Computed values

Formula; Symmetry; Case; Theory; Remark; Result
orthorhombic SrSc₂S₄; Pnma; -; r2SCAN+rVV10; -; net spin moment 0.0 μB per atom
trigonal Ba₂LaZnTe₂; P-3m1; wavelength: 633, thickness: 10; r2SCAN, from the optical spectrum; -; intraband plasma frequency 2.23 eV
cubic Mg₆PdO₈; Fm-3m; (311) surface plane; r2SCAN meta-GGA; may be polar; γ_surf 2.2 J m⁻²
orthorhombic BaCu₃O₄; Cmmm; temperature: 300; r2SCAN+U; -; "four-phonon scattering fraction for heat-carrying modes at room temperature from the Boltzmann transport equation with r2SCAN+U 8.5 %; mean free path at which the normalized cumulative κph reaches 0.5 at room temperature in r²SCAN+U BTE calculations 9.2 nm"
tetragonal NaMoSbO₄F₂; P-42₁m; -; r2SCAN meta-GGA; -; optical dielectric constant calculated with r2SCAN 3.93
Al2SbTe; P4/mmm; spin-orbit: if heavy; Ziman's formula (on r2SCAN's electron-phonon coupling, with PBEsol's spin-orbit correction); -; relative increase in electron-phonon resistivity with temperature at room temperature in r²SCAN (spin-orbit correction included, if any) 0.355 % per K
orthorhombic LiSbO₂; Pbcn; -; r2SCAN+rVV10; -; formation energy from the elements -1.8 eV/atom
rhombohedral ordered Zr₀.₅Ti₀.₅N; R-3m; spin-orbit: if heavy; isotropic Eliashberg theory in r2SCAN; -; isotropic Eliashberg Tc 12.6 K
hexagonal RhBO₃; P6₃/m; -; r2SCAN meta-GGA; -; net spin moment 0.0 μB per atom
orthorhombic CdAs₂ (cadmium diarsenide); Pna2₁; -; r2SCAN+rVV10; -; K0 53 GPa
orthorhombic ZnGa₂GeN₄; Pmn2₁; temperature: 300; Boltzmann equation in r2SCAN; -; "average lattice thermal conductivity at room temperature from the Boltzmann transport equation with r2SCAN 92.58 W m⁻¹ K⁻¹; minimum over directions of the r2SCAN lattice thermal conductivity (LTC) at room temperature 90.3 W m⁻¹ K⁻¹; lattice thermal conductivity anisotropy ratio κ_max/κ_min at room temperature (BTE, r2SCAN) 1.07; mean relative phonon linewidth at room temperature (BTE, r2SCAN) 0.45 %; relative coherence contribution to the lattice thermal conductivity at room temperature (BTE, r2SCAN) 0.25 %"
cubic ZrCoBi; F-43m; -; HSE06 hybrid DFT; -; theoretical minimum direct band gap 2.27 eV
monoclinic Y₃CO; C2/m; -; r2SCAN meta-GGA; -; formation energy from the elements -1.5 eV/atom
orthorhombic La₃Ir; Pnma; -; r2SCAN meta-GGA; -; net spin moment 0.2 μB per atom
tetragonal ordered Mg₀.₇₅Cd₀.₂₅Te; P-4m2; -; r2SCAN+rVV10, for one domain at 0 K; -; magnitude of the longitudinal piezoelectric coefficient d33 along c 0.0 pC/N
cubic TaVRe₂; Fm-3m; -; r2SCAN meta-GGA; -; formation energy from the elements -0.4 eV/atom
tetragonal ordered Sn₀.₅Ge₀.₅Se₂; P4₁22; -; r2SCAN meta-GGA; -; formation energy from the elements -0.3 eV/atom
tetragonal TaSi₂ (tantalum disilicide); I4/mmm; (101) surface plane; DFT (PBEsol); -; γ_surf 2.4 J m⁻²
orthorhombic GaSCl; Pmn2₁; (010) surface plane; r2SCAN+rVV10; -; γ_surf 0.1 J m⁻²
V3O4; I4132; -; r2SCAN meta-GGA; -; net spin moment 0.0 μB per atom
triclinic LiW₂O₄Br₅; P-1; -; r2SCAN+rVV10; -; "mass density 5.23 g/cm^3; E_compound − E_competing phases 28 meV/atom; atomization energy per atom 4.66 eV/atom"
trigonal LaZnGa₂AlP₄O; P3m1; -; DFT (PBEsol); -; E_compound − E_competing phases 44 meV/atom
monoclinic TlVTeO₆; Cc; -; r2SCAN+U; -; net spin moment 0.0 μB per atom
monoclinic CsKIn₂Sb₈; C2; -; r2SCAN+rVV10; -; κL along the highest-κ direction at room temperature (r2SCAN, BTE) 1.23 W m⁻¹ K⁻¹
Cu2SiTe3; Cc; (001) surface; r2SCAN meta-GGA; may be polar; γ_surf 0.4 J m⁻²
monoclinic V₃N; P2₁; -; r2SCAN meta-GGA; -; net spin moment 0.0 μB per atom
monoclinic Zn₄Sn₃O₁₀; C2/m; -; r2SCAN meta-GGA; -; volume 12 Å^3/atom
monoclinic RbNaMgBr₂Cl₂; P2₁/c; -; r2SCAN meta-GGA; -; theoretical band gap 4.6 eV
trigonal In₄S₅; P-3m1; -; r2SCAN+rVV10; -; formation energy from the elements -0.6 eV/atom
tetragonal K₁₀Zn₄Ge₄Se₃S₁₄; I-4m2; -; HSE06 hybrid DFT; -; net spin moment 0.0 μB per atom
monoclinic ordered CdSe₁.₅S₀.₅; Pc; -; r2SCAN+rVV10; -; volume 24 Å^3/atom
C15 HfMo₂; -; -; r2SCAN meta-GGA; -; net spin moment 0.0 μB per atom